Compound  Space group  System  Functional  Remark  Specific surface energy [J m-2]
LaGe  Cmcm  (021) surface  DFT-r2SCAN  -  0.77
BiBaCs  Pnma, orthorhombic  (201)-oriented surface  r²SCAN+rVV10  -  0.40
Al2Pr2Ge  Immm, orthorhombic  (121)-oriented surface  DFT-r2SCAN  -  0.83
IrMg2O4  C2221, orthorhombic  (101)-oriented surface  DFT-r2SCAN  -  1.69
Cu2ZnSiTe2Se2  Fmm2  (113) surface  r²SCAN+rVV10  -  0.55
Pd2SnTe  P-6m2  (10-10) surface  r²SCAN+rVV10  -  0.97
Cs2GeSe3  C2/m, monoclinic  (11-1)-oriented surface  r²SCAN+rVV10  -  0.20
NiAs-type TiSb  -  (10-10)-oriented surface  DFT-r2SCAN  -  1.11
Pd9LaBa2  R-3m, rhombohedral  (0001)-oriented surface  DFT-r2SCAN  -  0.77
Ba8Bi4O17  Cm  (11-1) surface  r²SCAN+rVV10  perhaps lowered by a distortion  0.85
Hf2Si  I4/mcm, tetragonal  (111)-oriented surface  DFT-r2SCAN  -  2.42
Be2CuRu  P4/mmm, tetragonal  (100)-oriented surface  DFT-r2SCAN  -  2.73
GaCd2AgSe2S2  Cm, monoclinic  (001)-oriented surface  r²SCAN+rVV10  -  0.44
Ga16Ru7Zr6  Fm-3m, cubic  (100)-oriented surface  DFT-r2SCAN  -  1.70
Rh3Mg2Si  Cmmm, orthorhombic  (110)-oriented surface  DFT-r2SCAN  -  2.00
In2MgGeN4  Pmn21, orthorhombic  (100)-oriented surface  DFT-r2SCAN  -  1.68
ZrNb2C  Cmmm  (100) surface  r²SCAN+rVV10  -  2.47
Ga3Ca7N2  Cmmm, orthorhombic  (100)-oriented surface  DFT-PBEsol  -  0.70
Hf4BeSr23O32  Cm, monoclinic  (110)-oriented surface  DFT-PBEsol  -  0.63
Sb3AsTe6  P21/m, monoclinic  (10-3)-oriented surface  r²SCAN+rVV10  -  0.21
Ta3Zr2Ge4  Pnma, orthorhombic  (100)-oriented surface  DFT-r2SCAN  -  1.94
CsHg2Bi  Pnma  (102) surface  DFT-r2SCAN  -  0.22
Co2YB2  I4/mmm, tetragonal  (105)-oriented surface, no spin  DFT-r2SCAN  -  2.30
D022-Mn3Ge  I4/mmm, tetragonal  (111)-oriented surface  DFT-r2SCAN  -  1.42